DFT (r2SCAN) gives cubic Ca$_{3}$GaN (Pm$\bar{3}$m) a mean Bader basin volume (Ca) of 15.0 Å³, a mean Bader basin volume (Ga) of 48.8 Å³ and a mean Bader basin volume (N) of 20.4 Å³.

hybrid DFT (HSE06) gives monoclinic Au$_{2}$F$_{12}$Zn (C2/c) a calculated band gap of 4.01 eV.